ordered In₀.₂₅Al₀.₇₅N(112̄0) surface [R3m], slab thickness = 8.0 Å by DFT (LDA) -> ionisation energy 5.46 eV